DFT results

We ran BEEF-vdW on Ru3CuAl2 (10-10) [P-3m1, no. 164] (d_slab = 10.9 Å) and found that its D(E) averaged from about 0.2 eV below to about 0.2 eV above E_F is 0.868 states/eV per atom. When BaCu2Si [P63/mmc, no. 194] is calculated with MACE-MPA-0 (machine-learned potential), the bulk elastic modulus is 51 GPa. When a neutral Ba vacancy in Ba4SrB3N6 [Im-3m] (28-atom cell) is calculated with LDA, the D(E) averaged from about 0.4 eV below to about 0.4 eV above E_F is 0.000 states/eV per atom. We ran EV93 on the (010) surface of AuGaS2 [Cc] (8.4 Å film) and found that its calculated VBM–CBM gap is 2.08 eV. We ran HSE06 on Al2SiGeO6 [P31m] and found that its formation energy from the elements is -2.64 eV per atom. We ran r2SCAN+D3(BJ) on neutral Se_Pt (site 1 of 3) in Pt5Se8Te2 [P-3m1, no. 164] (45-site supercell, all Δμ = 0 relative to the elemental phases) and found that its defect formation enthalpy ΔH_f is 1.71 eV. We ran HSE06 on a (100) film of PdAu4In (thickness ≈ 9 Å, indices referred to the ordered cell, Ni substituted for the outermost Au) (remark: doubtful) and found that its work function is 4.13 eV. We ran OFR2 on V4Co3Os [Im-3m, no. 229] and found that its magnetization M is 0.81 μB/atom.